Simulation summary

formula  symmetry  case  functional  remark  result
gallium zinc oxide (amorphous, 1 Ga per 1 Zn)  -  O atom (bonded to 4 Zn; 3.21 Å from the defect) at an O vacancy (charge 0; the missing O was bonded to 1 Ga and 3 Zn; nearest metals Zn at 1.6 Å, Ga at 1.6 Å, Zn at 1.8 Å, Ga at 3.0 Å and Zn at 3.0 Å)  LAK on r²SCAN geometries  such values missed their lab check; a learned potential made the glass  ¹⁷O C_Q -2.08 MHz
gallium zinc oxide (amorphous, 2 Ga per 1 Zn)  -  Ga atom (bonded to 4 O at 1.81 to 1.88 Å) (the higher in coupling of 2 such), melt-quench model no. 5, without defects  LAK on r²SCAN geometries  such values missed their lab check; a learned potential made the glass; the sign means little, as η is near 1  nuclear quadrupole coupling constant C_Q of ⁷¹Ga 14.4 MHz
monoclinic ZrO2  -  Ga–Ge complex (Ga_Zr–Ge_Zr), ground-state structure at each charge state q  DD-r²SCAN  not checked against measurements  ΔV_rel (q = -3, EF = EV) 11.3 Å³; relaxation volume in charge state -3 with the Fermi level at the conduction band minimum 10.4 Å³; change in formation energy per unit tensile biaxial strain in the (001) plane for charge state -3 with the Fermi level at the valence band maximum -85 meV/%; slope of defect formation energy vs. tensile strain, uniaxial stress along [100], charge -3, Fermi level at the valence band edge -162 meV/%
β-phase Si3N4 (0001) surface functionalized with fluorine at 6.0 atoms/nm² and NH at 6.0 groups/nm²  -  etch step (*N)2SiF2 + H2O(g) → (*N)SiF2(OH) + *NH (H2O breaking the Si-N back bond; once the site has reacted with 1 HF; the site also has a dative bond to *NH2), computational cell spanning 1.50 nm² in the surface plane  HSE06-D3(BJ)//r²SCAN+rVV10 with a CCSD(T) cluster correction  not checked against measurements  adsorption energy E_ads before reaction (negative = exothermic) -0.37 eV
CoSi2 on Co/Si-terminated CoSi2(110) (thermal ALD, pulse order: Co(Me-amd)2, SiH2Cl2)  -  doses: 10 Pa for 2 s then 100 Pa for 10 s, with 5 s purges, Me-amd: N,N'-dimethylacetamidinate  a mean-field microkinetic model on RPBE//rev-vdW-DF2 (worse than guessing on published processes)  this model missed its lab check; the model has no sink for the precursor's carbon, so any that stays limits growth; some by-products' volatility is assumed; saturation is unsure, as dense layers rebuild the surface; no growth of CoSi2; that may be false, as this functional puts deposition too far uphill  net growth per cycle of cobalt at a deposition temperature of 400 °C 0.00 atoms/nm²; net growth per cycle of silicon at a deposition temperature of 400 °C 0.00 atoms/nm²
indium zinc oxide (amorphous, 1 In per 3 Zn)  -  O atom (bonded to 2 In and 2 Zn; 3.89 Å from the defect) at an O vacancy holding two H (charge +2; as one H on metal and a hydroxyl; the missing O was bonded to 4 Zn; nearest metals Zn at 1.9 Å, Zn at 1.9 Å, Zn at 2.1 Å, Zn at 3.2 Å and Zn at 3.4 Å)  r2SCAN meta-GGA  not checked against measurements; a learned potential made the glass; without the cell's charged background, about 0.2 eV higher per unit of positive charge; with the core hole its sign may differ  O 1s XPS binding energy shift (initial-state approximation) referenced to the mean of all O sites in the defect-free film 0.14 eV; O 1s binding energy shift without final-state effects, relative to the same atom in the absence of the defect 0.13 eV
Mo3Si  Pm-3n  Cr3Si-type structure, in tension along [111], other stresses relaxed  r2SCAN meta-GGA  -  E_strain at tensile strain ε = 15% 234.2 meV atom⁻¹; E_strain at tensile strain ε = 17.5% 300.0 meV atom⁻¹; E_strain at tensile strain ε = 20% 367.3 meV atom⁻¹; E_strain at tensile strain ε = 22.5% 433.6 meV atom⁻¹; E_strain at tensile strain ε = 25% 496.6 meV atom⁻¹
the gas-phase ion-pair formation e⁻ + P(NMe2) → P⁻ + NMe2⁺ (rearranged) + e⁻  -  -  B2GP-PLYP-D3(BJ)//ωB97X-D3(BJ)  not checked against measurements  thermochemical reaction threshold ΔE(0 K) 7.85 eV
interstitially incorporated Sb in amorphous TiN  -  geometry-optimized from the largest cavities, site average  r2SCAN meta-GGA  this method missed its lab check; a learned potential made the glass; other atoms move most in some hops; some hops don't start from their lowest state; the glass settled further at some sites; an estimate, as the glass settled further at some sites; single hops understate the barrier to diffusion  E_sol(TS) of the lowest-barrier hop, ref. bulk Sb 4.39 eV
amorphous InGaZnO4 with 6.9 OH per nm²  -  band of the O-H stretch of OH bonded to Ga (one mode per cell) at the reacting site before the step O-H* + O-ZnEt* → (O)2Zn* + C2H6 (earlier: ZnEt2 binds at O-H and loses Et as C2H6), 1.2 nm² cell  rev-vdW-DF2  such values missed their lab check in r2SCAN+rVV10; one small patch, and a learned potential made the glass  harmonic vibrational frequency 3671 1/cm
SiH2Cl2(ads) → SiHCl2(ads) + H(ads) on Si-terminated NbSi2(10-12), CH3-precovered at 7.8 nm⁻²  -  1.53 nm² of surface per periodic cell  optB88-vdW//rev-vdW-DF2  the same calculation in rev-vdW-DF2 missed its lab check on clean surfaces' barriers; the surface itself rearranges; it may split as it lands; the layer rearranges into a higher form than its reference, and a lower one may exist; may include a further rebuilding of the surface; the barrier may be far too high, as the top wasn't joined to the reactant; no saddle, as the path falls straight to the products  top of the proposed energy profile, referenced to the adsorbed reactant 1.00 eV
gas-phase dissociation TeMe(OtBu)⁻ → Te(OtBu)⁻ + CH3  -  -  ωB97M-V//ωB97X-D3(BJ)  not checked against measurements  ΔE_diss(0 K) 0.94 eV